Task: estimate the r2SCAN+rVV10 with HSE06 band edges result for rhombohedral RbPrSe<sub>2</sub> (10-11) with a tetragonal Ta<sub>5</sub>Si<sub>3</sub> (110) overlayer (remark: this method failed a lab check: a barrier's change between two metals on one substrate; 4f levels left out).
Answer: n-type Schottky barrier height 0.237 eV and p-type Schottky barrier height 2.28 eV

Task: estimate the r2SCAN with HSE06 band edges result for Cr3Si on Si(111).
Answer: n-type Schottky barrier height 0.472 eV and p-type Schottky barrier height 0.647 eV

Q: What does r2SCAN+rVV10 with HSE06 band edges give for cubic LuNiSb (110) with a face-centered cubic Ag (111) overlayer (remark: this method failed a lab check: a barrier's change between two metals on one substrate)?
A: The n-type Schottky barrier height is 0.310 eV and the p-type Schottky barrier height is 0.0337 eV.

Q: What does r2SCAN+rVV10 with HSE06 band edges give for cubic CaO (100) with a body-centered cubic V (100) overlayer (remark: this method failed a lab check: a barrier's change between two metals on one substrate)?
A: The n-type Schottky barrier height is 0.977 eV and the p-type Schottky barrier height is 4.33 eV.

Q: What does r2SCAN+rVV10 with HSE06 band edges give for monolayer HfS2 on Pd(111) (remark: this method failed a lab check: a barrier's change between two contacts, against spectra)?
A: The n-type Schottky barrier height is 0.540 eV and the p-type Schottky barrier height is 1.51 eV.

Task: estimate the r2SCAN+rVV10 with HSE06 band edges result for Ti(0001) on NaF(001) (rock salt structure).
Answer: n-type Schottky barrier height 1.70 eV

Task: estimate the r2SCAN with HSE06 band edges result for the AlSb (001)–PtGa<sub>2</sub> interface (remark: this method failed a lab check: a barrier's change between two contacts on one III–V crystal; this method failed a lab check: a barrier's change between two nitrides or other such compounds on Si or Ge).
Answer: n-type Schottky barrier height 0.566 eV and p-type Schottky barrier height 1.01 eV

Q: What does r2SCAN+rVV10 with HSE06 band edges give for Pd(111) on Sr-ended SrHfO3(010) (orthorhombic perovskite structure)?
A: The n-type Schottky barrier height is 3.14 eV.

Q: What does r2SCAN+rVV10 with HSE06 band edges give for orthorhombic CaSnO<sub>3</sub> (001) with a hexagonal Nb<sub>3</sub>S<sub>4</sub> (10-10) overlayer (remark: this method failed a lab check: a barrier's change between two metals on one substrate)?
A: The n-type Schottky barrier height is 0.253 eV and the p-type Schottky barrier height is 3.95 eV.

Q: What does r2SCAN+rVV10 with HSE06 band edges give for tetragonal HgCdTe<sub>2</sub> (001) [zincblende (100)] with a tetragonal ZrAl<sub>3</sub> (001) overlayer (remark: this method failed a lab check: a barrier's change between two metals on one substrate)?
A: The n-type Schottky barrier height is -0.318 eV and the p-type Schottky barrier height is 0.751 eV.

Q: What does r2SCAN+rVV10 with HSE06 band edges give for Sb (0001) on Al-ended LiAlO<sub>2</sub> (101)?
A: The n-type Schottky barrier height is 3.00 eV.

Q: What does r2SCAN+rVV10 with HSE06 band edges give for I4/mmm NbGa3(112) on P-3m1 CaMg2As2(0001) (remark: this method failed a lab check: a barrier's change between two metals on one substrate)?
A: The n-type Schottky barrier height is 1.05 eV and the p-type Schottky barrier height is 0.797 eV.

Q: What does r2SCAN+rVV10 with HSE06 band edges give for tetragonal Ga<sub>2</sub>Te<sub>5</sub> (100) with a hexagonal NiSb (0001) overlayer, fit 2 (remark: this method failed a lab check: a barrier's change between two metals on one substrate)?
A: The n-type Schottky barrier height is 1.08 eV and the p-type Schottky barrier height is 0.413 eV.

Task: estimate the r2SCAN+rVV10 with HSE06 band edges result for orthorhombic ScAlN<sub>2</sub> (100) [wurtzite (11-20)] with a hexagonal WC (11-20) overlayer, fit 2 (remark: this method failed a lab check: a barrier's change between two metals on one substrate).
Answer: n-type Schottky barrier height 1.91 eV and p-type Schottky barrier height 2.30 eV

Q: What does r2SCAN+rVV10 with HSE06 band edges give for Fd-3m SrPd2(100) on P42/nmc HfO2(001) (remark: this method failed a lab check: a barrier's change between two metals on one substrate)?
A: The n-type Schottky barrier height is 1.73 eV and the p-type Schottky barrier height is 4.57 eV.

Q: What does r2SCAN with HSE06 band edges give for EuSi2 on SiGe(001)?
A: The n-type Schottky barrier height is 0.805 eV and the p-type Schottky barrier height is 0.230 eV.